Relaxed structures from a DFT study of these cases:
- an N vacancy with added H near the interface of SiO2 on the polar faces of GaN
- an N vacancy near the interface of SiO2 on the polar faces of GaN

They can include metastable forms and reference structures, such as a clean host or a free molecule. Learned potentials proposed many of the starting structures, and made any amorphous part.

A periodic cell (Ga79H7N74O73Si33, charge -2), relaxed in r2SCAN:
266
Lattice="11.4786 0 0 -0.4415 11.4701 0 0.483 -0.349 25.1699" pbc="T T T"
N 2.296 8.878 0.421
N 8.458 7.234 0.482
N 4.597 11.14 0.578
N 9.378 4.209 0.67
N 6.249 4.91 0.721
N 3.224 5.76 0.691
N 0.116 6.504 0.694
N 5.41 8.042 0.662
N 1.885 0.49 0.842
N 1.013 3.497 0.827
N 10.708 9.595 0.804
N 7.721 10.383 0.805
N 10.315 1.219 0.881
N 7.198 1.952 0.87
N 4.112 2.754 0.948
Ga 10.254 7.766 1.239
Ga 4.074 9.377 1.211
Ga 3.723 0.912 1.339
Ga 11.12 4.763 1.347
Ga 8.015 5.463 1.255
Ga 1.88 7.086 1.251
Ga 7.198 8.579 1.312
Ga 1.025 10.118 1.321
Ga 6.76 0.141 1.373
Ga 8.975 2.461 1.425
Ga 2.764 4.026 1.431
Ga 4.998 6.233 1.359
Ga 0.561 1.737 1.494
Ga 5.884 3.214 1.513
Ga 9.449 10.919 1.476
N 8.063 5.524 3.229
N 1.906 7.075 3.215
N 10.255 7.808 3.212
N 7.193 8.567 3.249
N 4.099 9.346 3.198
N 6.758 0.149 3.321
N 3.691 0.92 3.307
N 11.148 4.75 3.291
N 4.991 6.285 3.289
N 1.031 10.101 3.264
N 0.585 1.712 3.402
N 8.953 2.468 3.365
N 5.879 3.218 3.417
N 2.771 4.009 3.355
N 9.415 10.881 3.387
Ga 3.221 5.807 3.946
Ga 0.127 6.552 3.881
Ga 8.511 7.292 3.924
Ga 5.424 8.076 3.924
Ga 2.358 8.838 3.922
Ga 10.742 9.578 3.93
Ga 1.922 0.414 3.951
Ga 10.289 1.202 4.018
Ga 7.197 1.925 4.012
Ga 4.095 2.709 3.995
Ga 1 3.509 3.997
Ga 9.379 4.27 3.958
Ga 6.321 5.026 3.976
Ga 7.638 10.341 3.97
Ga 4.554 11.106 3.958
N 0.145 6.549 5.824
N 1.916 0.425 5.887
N 10.293 1.2 5.948
N 7.189 1.932 5.938
N 4.098 2.721 5.931
N 1.002 3.5 5.92
N 9.381 4.274 5.893
N 6.311 5.026 5.905
N 3.235 5.803 5.878
N 8.519 7.306 5.861
N 5.446 8.072 5.878
N 2.369 8.843 5.866
N 10.757 9.609 5.859
N 7.642 10.343 5.906
N 4.566 11.113 5.908
Ga 3.676 0.918 6.549
Ga 2.772 4.029 6.537
Ga 11.149 4.787 6.533
Ga 1.898 7.063 6.525
Ga 10.294 7.824 6.499
Ga 1.042 10.113 6.53
Ga 9.411 10.856 6.543
Ga 6.777 0.141 6.597
Ga 0.601 1.701 6.556
Ga 8.95 2.486 6.551
Ga 5.881 3.241 6.566
Ga 8.063 5.549 6.592
Ga 4.997 6.298 6.581
Ga 7.213 8.563 6.601
Ga 4.132 9.329 6.578
N 10.33 7.863 8.389
N 6.796 0.138 8.548
N 3.682 0.925 8.487
N 0.617 1.701 8.505
N 8.934 2.482 8.47
N 5.873 3.233 8.501
N 2.752 4.043 8.456
N 11.138 4.785 8.465
N 8.037 5.533 8.515
N 4.997 6.282 8.524
N 1.91 7.063 8.452
N 7.229 8.556 8.535
N 4.149 9.329 8.526
N 1.077 10.141 8.467
N 9.419 10.867 8.474
Ga 10.27 1.207 9.038
Ga 4.07 2.755 9.053
Ga 0.994 3.532 9.11
Ga 9.361 4.271 9.136
Ga 0.12 6.594 9.091
Ga 2.352 8.824 9.132
Ga 10.788 9.617 9.1
Ga 4.572 11.134 9.142
Ga 1.943 0.42 9.181
Ga 7.188 1.949 9.169
Ga 6.29 5.007 9.242
Ga 3.221 5.809 9.185
Ga 7.696 10.3 9.246
Ga 8.606 7.299 9.347
Ga 5.502 8.031 9.256
N 10.27 1.275 10.937
N 3.975 2.768 10.927
N 0.052 6.644 10.999
N 10.869 9.697 11.022
N 7.147 1.931 11.122
N 0.926 3.536 11.066
N 9.313 4.258 11.055
N 3.158 5.81 11.097
N 2.349 8.839 11.068
N 4.55 11.147 11.124
N 6.148 4.907 11.249
N 5.436 8.025 11.194
N 7.789 10.348 11.206
N 1.957 0.462 11.253
Ga 0.533 1.722 11.474
Ga 10.067 7.919 11.481
Ga 4.14 9.308 11.462
Ga 11.076 4.873 11.634
Ga 3.766 1.057 11.728
Ga 8.931 2.467 11.739
Ga 5.705 3.091 11.706
Ga 9.583 10.965 11.675
Ga 6.822 0.104 11.762
Ga 2.707 4.046 11.757
Ga 1.804 7.059 11.808
Ga 7.92 5.405 11.864
Ga 4.89 6.315 11.929
Ga 1.079 10.082 11.855
H 7.457 6.945 12.189
Ga 7.884 8.595 12.359
O 4.829 2.053 13.204
O 10.779 0.035 13.3
H 2.648 3.909 13.274
H 1.701 6.996 13.325
O 11.104 5.151 13.418
O 6.61 -0.013 13.535
O 9.028 2.005 13.493
O 8.417 4.989 13.556
O 1.446 9.76 13.611
O 4.729 6.28 13.782
O 7.189 9.041 13.964
Si 9.802 0.854 14.322
Si 9.798 5.242 14.329
Si 6.944 10.505 14.57
Si 4.891 2.459 14.793
O 6.079 3.582 14.878
O 3.217 8.119 14.898
Si 2.348 9.487 14.893
O 3.437 10.702 14.958
O 8.341 11.245 14.997
Si 3.899 6.661 15.107
O 3.443 3.011 15.246
O 9.703 6.672 15.162
O 2.709 5.553 15.387
O 10.685 1.562 15.496
O 9.917 4.132 15.488
O 5.245 1.27 15.819
O 0.921 3.502 15.868
Si 2.436 4.059 15.948
O 5.957 10.373 15.865
O 7.426 5.727 16.007
Si 4.559 11.154 16.033
Si 10.873 3.036 16.138
Si 6.814 4.214 16.18
Si 8.623 6.807 16.348
O 1.496 9.497 16.264
O 4.782 6.74 16.523
O 8.27 8.387 16.613
O 7.841 3.137 16.816
O 10.492 9.857 16.879
O 5.638 4.397 17.294
O 2.74 4.062 17.521
Si 9.014 9.549 17.471
Si 0.494 9.575 17.493
O 3.987 10.842 17.516
O 10.335 2.989 17.696
O 8.082 10.853 17.725
Si 5.3 5.894 17.825
O 9.182 6.337 17.81
Si 8.763 3.038 18.153
O 0.533 8.174 18.334
O 0.933 10.791 18.501
O 6.65 6.383 18.64
Si 2.792 4.842 18.907
O 4.118 5.783 18.934
Si 4.769 -0.209 19.035
Si 7.929 0.163 19.027
O 8.41 1.697 18.974
Si 8.178 5.897 19.009
O 9.359 9.076 18.997
O 6.341 0.082 19.121
O 8.362 4.285 19.13
O 1.488 5.779 19.119
O 3.997 1.183 19.345
Si 1 7.248 19.578
Si 1.144 -0.174 20.031
O 2.851 3.652 19.987
O 3.91 10.033 20.026
O 1.629 1.349 20.313
Si 3.086 2.098 20.325
O 2.266 7.958 20.289
Si 9.412 10.017 20.322
O 8.628 6.578 20.406
O 8.066 10.902 20.367
O 10.616 11.1 20.368
O 11.255 7.018 20.636
Si 2.787 9.332 20.959
O 1.539 10.36 21.049
Si 9.794 7.297 21.265
O 9.574 8.893 21.456
O 3.901 2.211 21.715
O 5.352 0.059 22.305
O 3.219 8.953 22.483
Si 4.824 1.483 22.804
O 9.652 6.722 22.8
O 5.739 8.975 23.372
O 4.924 4.49 23.476
O 11.069 4.595 23.511
O 2.332 5.069 23.53
O 1.101 7.666 23.501
O 9.791 2.242 23.581
O 6.039 2.251 23.561
O 8.36 4.407 23.596
O 6.98 6.585 23.633
O 1.134 1.215 23.711
O 7.791 -0.232 23.761
O 4.284 6.927 23.775
Si 2.264 8.721 23.793
O 8.344 8.659 23.778
Ga 5.603 10.714 23.756
O 9.917 10.68 23.786
Ga 0.76 5.909 23.912
Si 8.534 7.074 23.916
O 1.608 10.218 23.871
O 3.714 1.011 23.957
Si 9.792 3.779 24.02
Ga 6.603 4.019 23.954
Ga 10.866 0.915 24.087
Si 3.782 5.401 24.069
Si 5.739 7.579 24.066
Si 8.453 10.191 24.208
Si 2.307 0.291 24.259
H 7.652 1.571 25.015
H 1.509 3.091 24.974
H 11.143 9.368 24.958
H 4.677 2.433 25.104

A periodic cell (Ga79H7N74O73Si33, charge +4), relaxed in r2SCAN:
266
Lattice="11.4786 0 0 -0.4415 11.4701 0 0.483 -0.349 25.1699" pbc="T T T"
N 8.426 7.191 0.484
N 2.289 8.793 0.455
N 4.554 11.102 0.63
N 9.355 4.169 0.718
N 3.189 5.704 0.745
N 0.092 6.456 0.749
N 5.373 7.988 0.697
N 1.863 0.429 0.829
N 6.223 4.869 0.774
N 10.687 9.542 0.815
N 7.685 10.326 0.842
N 10.282 1.165 0.906
N 7.168 1.906 0.914
N 0.98 3.44 0.866
N 4.079 2.703 1.01
Ga 10.222 7.715 1.244
Ga 4.035 9.326 1.228
Ga 7.989 5.423 1.266
Ga 1.854 7.038 1.291
Ga 7.162 8.521 1.317
Ga 1.017 10.05 1.292
Ga 6.725 0.094 1.389
Ga 3.681 0.863 1.373
Ga 8.949 2.412 1.436
Ga 11.095 4.713 1.379
Ga 4.962 6.181 1.387
Ga 0.538 1.667 1.491
Ga 5.852 3.167 1.537
Ga 2.728 3.972 1.466
Ga 9.425 10.863 1.48
N 4.048 9.29 3.247
N 11.11 4.695 3.349
N 8.024 5.473 3.282
N 4.941 6.23 3.341
N 1.857 7.015 3.286
N 10.213 7.748 3.259
N 7.149 8.507 3.292
N 0.985 10.038 3.283
N 6.712 0.096 3.362
N 3.637 0.864 3.359
N 0.547 1.649 3.43
N 8.915 2.413 3.406
N 2.724 3.954 3.409
N 9.381 10.816 3.42
N 5.831 3.167 3.463
Ga 0.08 6.493 3.909
Ga 8.47 7.238 3.935
Ga 5.368 8.023 3.92
Ga 2.303 8.784 3.94
Ga 10.707 9.513 3.934
Ga 1.87 0.341 3.96
Ga 10.25 1.14 4.012
Ga 7.153 1.875 4.009
Ga 4.045 2.653 4.007
Ga 0.958 3.443 4.011
Ga 9.34 4.212 3.965
Ga 6.275 4.973 3.978
Ga 3.171 5.747 3.97
Ga 7.598 10.291 3.954
Ga 4.503 11.051 3.96
N 1.852 0.339 5.936
N 3.174 5.738 5.943
N 0.081 6.481 5.919
N 8.465 7.248 5.943
N 5.369 8.015 5.925
N 2.292 8.779 5.934
N 10.702 9.52 5.921
N 7.59 10.297 5.936
N 4.497 11.052 5.949
N 10.24 1.126 5.984
N 7.13 1.885 5.969
N 4.037 2.662 5.979
N 0.949 3.43 5.969
N 9.335 4.21 5.95
N 6.257 4.973 5.952
Ga 0.551 1.627 6.548
Ga 8.897 2.412 6.529
Ga 10.244 7.755 6.53
Ga 7.128 8.528 6.529
Ga 9.37 10.785 6.527
Ga 6.705 0.097 6.554
Ga 3.606 0.861 6.551
Ga 5.815 3.185 6.552
Ga 2.713 3.96 6.556
Ga 11.106 4.701 6.555
Ga 8.007 5.466 6.561
Ga 4.933 6.234 6.575
Ga 1.844 6.996 6.551
Ga 4.049 9.277 6.569
Ga 0.969 10.044 6.574
N 6.71 0.1 8.544
N 3.599 0.869 8.528
N 0.561 1.609 8.527
N 8.875 2.414 8.489
N 5.811 3.205 8.535
N 2.688 3.975 8.52
N 1.832 6.985 8.533
N 7.127 8.539 8.543
N 9.382 10.77 8.516
N 11.094 4.676 8.568
N 7.991 5.469 8.59
N 4.934 6.224 8.586
N 10.227 7.753 8.555
N 4.044 9.271 8.584
N 0.958 10.043 8.588
Ga 10.228 1.134 9
Ga 8.446 7.264 9.018
Ga 7.114 1.908 9.118
Ga 4.017 2.691 9.065
Ga 0.966 3.383 9.136
Ga 9.31 4.166 9.117
Ga 0.08 6.471 9.121
Ga 7.62 10.321 9.136
Ga 4.488 11.09 9.115
Ga 1.867 0.347 9.216
Ga 6.231 4.952 9.24
Ga 3.154 5.726 9.212
Ga 5.382 7.995 9.162
Ga 2.256 8.746 9.178
Ga 10.692 9.517 9.201
N 10.191 1.155 10.895
N 3.975 2.741 10.963
N 7.083 1.916 11.089
N 0.025 6.431 11.11
O 8.376 7.312 11.084
N 7.692 10.338 11.143
N 4.479 11.097 11.124
N 0.909 3.329 11.193
N 9.289 4.164 11.15
N 3.156 5.736 11.17
N 5.407 8.021 11.218
N 2.271 8.722 11.167
N 1.892 0.342 11.292
N 10.702 9.432 11.319
N 6.265 4.959 11.377
Ga 11.084 4.631 11.47
Ga 4.024 9.304 11.471
Ga 6.713 0.14 11.682
Ga 3.698 1.009 11.738
Ga 0.414 1.501 11.694
Ga 8.863 2.332 11.675
Ga 5.699 3.077 11.747
Ga 9.495 10.895 11.673
Ga 2.699 3.938 11.819
Ga 8.07 5.461 11.819
Ga 10.2 7.622 11.767
Ga 7.097 8.667 11.769
Ga 4.87 6.239 11.946
Ga 1.817 6.943 11.905
Ga 1.041 10.006 11.982
O 10.957 0.306 13.175
O 4.839 1.884 13.174
O 9.288 6.295 13.19
H 2.681 3.86 13.342
H 1.508 6.845 13.407
O 6.259 11.249 13.436
O 8.899 1.956 13.454
O 4.965 6.51 13.754
O 7.349 8.882 13.755
O 1.431 9.856 13.751
Si 9.868 0.946 14.244
H 7.033 8.139 14.3
Si 7.101 10.461 14.502
O 6.197 3.473 14.608
Si 5.01 2.337 14.741
O 10.278 4.306 14.709
Si 9.474 5.703 14.738
O 3.14 8.094 14.792
O 8.568 11.098 14.774
Si 2.441 9.543 14.948
Si 4.022 6.762 15.05
O 3.647 10.634 14.964
O 3.626 2.927 15.315
O 7.953 5.42 15.263
O 2.998 5.514 15.277
O 10.659 1.749 15.393
O 1.073 3.585 15.577
O 10.353 6.783 15.599
O 5.535 1.179 15.725
Si 10.984 3.286 15.807
Si 7.012 4.181 15.829
O 6.168 10.218 15.783
Si 2.602 4.054 15.868
Si 4.786 11.088 16.033
O 4.955 7.03 16.372
O 1.713 9.624 16.399
O 7.952 3.115 16.585
O 9.087 8.718 16.731
O 10.764 10.577 16.834
O 5.895 4.693 16.866
Si 10.143 7.525 17.03
O 10.374 3.507 17.308
O 2.68 4.136 17.454
Si 0.605 9.902 17.492
Si 9.347 10.124 17.517
O 4.282 10.866 17.528
Si 5.479 6.087 17.599
O 8.127 11.134 17.672
Si 8.867 3.243 17.936
O 0.13 8.133 17.857
O 9.541 6.483 18.043
O 6.832 6.616 18.341
O 4.273 5.854 18.652
O 1.035 10.791 18.741
O 8.688 1.928 18.839
Si 2.91 4.969 18.8
O 8.33 4.46 18.864
Si 8.244 6.07 18.945
Si 8.064 0.45 19.046
O 1.616 5.979 19.01
O 9.797 9.654 18.998
Si 4.929 -0.097 19.066
O 6.481 0.355 19.178
O 4.062 1.257 19.277
Si 0.891 7.35 19.426
O 1.978 8.434 19.847
O 3.065 3.825 19.907
O 4.057 10.088 19.977
Si 1.304 0.042 20.234
O 1.734 1.593 20.265
Si 3.237 2.253 20.282
O 8.694 -0.258 20.36
O 8.522 6.724 20.384
O 11.14 7.155 20.443
Si 9.589 10.323 20.473
O 11.267 -0.151 20.742
Si 2.839 9.456 20.856
Si 9.716 7.418 21.246
O 1.849 10.69 21.19
O 9.523 9.019 21.404
O 4.053 2.31 21.659
O 3.141 8.668 22.228
O 5.273 0.056 22.367
O 9.605 6.777 22.738
Si 4.828 1.527 22.833
O 5.569 8.957 23.438
O 4.911 4.485 23.525
O 11.018 4.617 23.539
O 1.107 7.62 23.52
O 6.067 2.244 23.601
O 9.766 2.229 23.626
O 2.295 4.985 23.583
O 6.902 6.555 23.63
O 1.087 1.038 23.675
O 8.355 4.462 23.664
Si 2.372 8.587 23.711
O 7.736 -0.278 23.802
O 4.18 6.907 23.828
O 8.245 8.609 23.787
O 1.935 10.155 23.822
O 9.855 10.623 23.803
Ga 5.543 10.707 23.805
O 3.648 1.155 23.948
Si 8.475 7.015 23.901
Ga 6.592 4.013 23.988
Ga 0.752 5.873 23.962
Ga 10.821 0.861 24.096
Si 9.774 3.768 24.059
Si 3.737 5.348 24.118
Si 5.667 7.545 24.095
Si 2.345 0.244 24.23
Si 8.393 10.136 24.236
H 1.49 3.061 25.01
H 11.107 9.297 24.966
H 7.611 1.535 25.057
H 4.619 2.378 25.163

A periodic cell (Ga79H7N74O73Si33, charge +4), relaxed in r2SCAN:
266
Lattice="11.4786 0 0 -0.4415 11.4701 0 0.483 -0.349 25.1699" pbc="T T T"
N 2.273 8.834 0.445
N 8.438 7.188 0.49
N 4.562 11.096 0.584
N 9.354 4.175 0.706
N 3.194 5.725 0.713
N 0.095 6.472 0.715
N 5.385 7.998 0.677
N 1.857 0.45 0.839
N 0.98 3.46 0.843
N 6.224 4.875 0.758
N 10.68 9.547 0.823
N 7.694 10.329 0.83
N 10.284 1.177 0.902
N 7.166 1.913 0.891
N 4.073 2.716 0.966
Ga 7.988 5.425 1.247
Ga 10.223 7.72 1.226
Ga 4.044 9.335 1.193
Ga 6.727 0.096 1.341
Ga 3.689 0.871 1.311
Ga 11.095 4.729 1.341
Ga 1.854 7.05 1.251
Ga 7.172 8.527 1.295
Ga 0.998 10.081 1.297
Ga 8.943 2.418 1.41
Ga 2.729 3.99 1.423
Ga 4.965 6.193 1.354
Ga 0.536 1.694 1.476
Ga 5.847 3.17 1.504
Ga 9.424 10.876 1.465
N 4.049 9.298 3.212
N 6.708 0.102 3.322
N 3.643 0.873 3.314
N 11.111 4.707 3.32
N 8.021 5.482 3.273
N 4.94 6.24 3.311
N 1.858 7.027 3.253
N 10.213 7.756 3.253
N 7.151 8.513 3.278
N 0.985 10.05 3.278
N 0.548 1.664 3.412
N 8.909 2.42 3.381
N 5.826 3.173 3.432
N 2.726 3.965 3.372
N 9.38 10.826 3.406
Ga 1.879 0.361 3.922
Ga 9.341 4.216 3.925
Ga 6.263 4.977 3.94
Ga 3.172 5.755 3.932
Ga 0.087 6.501 3.871
Ga 8.469 7.247 3.908
Ga 5.364 8.032 3.884
Ga 2.31 8.793 3.907
Ga 10.707 9.527 3.908
Ga 7.591 10.305 3.915
Ga 4.502 11.06 3.922
Ga 10.251 1.154 3.977
Ga 7.145 1.877 3.969
Ga 4.04 2.657 3.965
Ga 0.962 3.457 3.974
N 1.857 0.357 5.895
N 10.242 1.137 5.946
N 7.119 1.886 5.928
N 4.027 2.666 5.939
N 0.951 3.441 5.932
N 9.335 4.209 5.913
N 6.238 4.975 5.919
N 3.175 5.745 5.907
N 0.086 6.489 5.895
N 5.362 8.022 5.89
N 2.301 8.786 5.9
N 10.706 9.537 5.902
N 7.58 10.311 5.897
N 4.494 11.056 5.915
N 8.464 7.258 5.963
Ga 6.694 0.105 6.529
Ga 3.608 0.866 6.518
Ga 0.552 1.637 6.506
Ga 8.884 2.406 6.479
Ga 5.801 3.179 6.51
Ga 2.713 3.968 6.521
Ga 11.107 4.702 6.506
Ga 7.991 5.442 6.491
Ga 4.926 6.249 6.547
Ga 1.857 7.008 6.511
Ga 10.266 7.773 6.467
Ga 7.103 8.559 6.482
Ga 0.991 10.063 6.522
Ga 9.355 10.803 6.478
Ga 4.053 9.287 6.551
N 8.852 2.405 8.432
N 6.7 0.098 8.516
N 3.602 0.868 8.493
N 0.558 1.617 8.485
N 5.791 3.191 8.487
N 2.681 3.984 8.486
N 11.087 4.676 8.514
N 7.968 5.454 8.546
N 1.84 6.999 8.49
N 7.12 8.552 8.521
N 0.995 10.067 8.521
N 9.355 10.794 8.451
N 4.926 6.246 8.556
N 10.24 7.782 8.592
N 4.06 9.271 8.566
Ga 8.438 7.254 8.731
Ga 10.219 1.147 8.947
Ga 3.999 2.687 9.033
Ga 9.303 4.151 9.035
Ga 0.107 6.451 9.048
Ga 7.096 1.903 9.09
Ga 0.961 3.386 9.105
Ga 2.27 8.758 9.147
Ga 10.717 9.623 9.096
Ga 7.614 10.332 9.143
Ga 4.485 11.092 9.112
Ga 1.874 0.369 9.185
Ga 6.185 4.937 9.178
Ga 3.151 5.734 9.186
Ga 5.394 8.002 9.194
N 10.193 1.151 10.834
N 3.91 2.716 10.929
N 9.285 4.092 11.022
N 7.055 1.923 11.07
N 3.135 5.742 11.135
N 0.026 6.435 11.059
N 2.274 8.726 11.126
N 7.677 10.368 11.112
N 4.465 11.099 11.124
N 0.874 3.351 11.154
N 5.44 8.032 11.246
N 10.784 9.613 11.167
N 1.886 0.377 11.256
N 6.126 4.886 11.254
Ga 10.347 7.841 11.337
Ga 11.037 4.645 11.409
Ga 4.03 9.296 11.485
Ga 8.868 2.269 11.617
O 8.509 7.46 11.588
Ga 6.701 0.145 11.712
Ga 3.669 1.002 11.739
Ga 0.393 1.514 11.678
Ga 5.607 3.018 11.717
Ga 9.467 10.925 11.66
Ga 2.664 3.948 11.799
Ga 7.876 5.016 11.789
Ga 4.848 6.245 11.932
Ga 1.828 6.956 11.896
Ga 7.06 8.786 12.009
Ga 1.097 10.057 11.951
H 8.576 6.973 12.495
O 10.943 0.359 13.138
O 4.775 1.934 13.195
H 2.625 3.86 13.319
O 8.649 5.72 13.26
O 8.977 2.092 13.419
H 1.466 6.856 13.379
O 6.696 -0.119 13.472
O 4.92 6.283 13.735
O 1.526 9.859 13.696
O 7.425 8.998 13.77
Si 9.86 1.008 14.237
Si 7.122 10.448 14.479
O 3.244 8.062 14.663
Si 4.887 2.328 14.798
O 6.101 3.436 14.809
Si 9.068 5.459 14.79
O 8.553 11.214 14.767
O 10.155 4.314 14.932
Si 2.495 9.484 14.928
Si 4.014 6.677 15.02
O 3.685 10.58 15.01
O 9.696 6.931 15.223
O 3.49 2.939 15.312
O 2.885 5.525 15.268
O 10.668 1.757 15.41
O 0.989 3.642 15.717
O 7.759 5.281 15.699
O 5.374 1.187 15.804
O 6.225 10.327 15.822
Si 10.927 3.263 15.945
Si 2.531 4.092 15.938
Si 6.83 3.995 16.145
Si 4.798 11.068 16.092
O 1.734 9.467 16.341
O 4.936 6.869 16.363
Si 9.207 7.567 16.576
O 8.663 9.025 16.595
O 7.822 2.941 16.848
O 10.854 10.289 16.967
O 5.739 4.532 17.187
O 10.312 3.394 17.443
O 2.716 4.217 17.506
Si 0.782 9.706 17.606
Si 9.373 10.163 17.59
O 4.333 10.803 17.6
Si 5.398 6.046 17.695
O 8.842 -0.064 17.796
O 9.325 6.691 17.848
Si 8.824 3.217 18.12
O 0.56 8.242 18.303
O 6.765 6.641 18.378
O 1.296 10.815 18.662
O 4.228 5.956 18.787
O 8.381 4.568 18.894
Si 2.92 4.985 18.904
Si 8.204 6.157 18.964
O 9.565 9.444 19.016
Si 5.023 -0.151 19.13
O 6.589 0.26 19.209
Si 8.161 0.497 19.206
O 8.639 2.044 19.194
O 1.646 5.93 19.219
O 4.192 1.224 19.358
Si 1.061 7.385 19.623
O 3.181 3.784 19.926
Si 1.429 0.003 20.136
O 4.168 10.064 20.087
O 1.795 1.574 20.215
Si 3.299 2.219 20.299
O 2.232 8.253 20.295
O 8.615 6.802 20.36
O 8.783 -0.278 20.484
O 11.361 -0.268 20.505
Si 9.637 10.231 20.455
O 11.26 7.103 20.594
Si 2.973 9.495 21.037
O 1.921 10.719 21.209
Si 9.829 7.407 21.283
O 9.664 9.007 21.482
O 4.019 2.283 21.732
O 5.372 0.064 22.314
O 3.287 8.963 22.541
Si 4.846 1.481 22.841
O 9.639 6.728 22.756
O 5.758 8.936 23.387
O 4.921 4.462 23.505
O 11.047 4.58 23.545
O 1.131 7.613 23.479
O 6.049 2.221 23.649
O 9.743 2.219 23.622
O 8.358 4.438 23.644
O 2.318 5 23.554
O 6.956 6.542 23.636
O 1.1 1.176 23.719
Ga 5.586 10.673 23.75
O 7.771 -0.268 23.806
O 4.253 6.896 23.795
O 8.346 8.609 23.79
Si 2.274 8.682 23.797
O 9.896 10.644 23.814
O 3.689 0.981 23.942
Ga 0.764 5.871 23.913
Si 8.517 7.015 23.9
O 1.578 10.161 23.896
Si 9.776 3.759 24.043
Ga 6.599 4.002 23.969
Ga 10.833 0.887 24.087
Si 3.764 5.362 24.077
Si 5.718 7.537 24.067
Si 2.284 0.25 24.236
Si 8.431 10.142 24.221
H 7.609 1.543 25.033
H 1.478 3.06 24.987
H 11.112 9.321 24.975
H 4.646 2.407 25.121
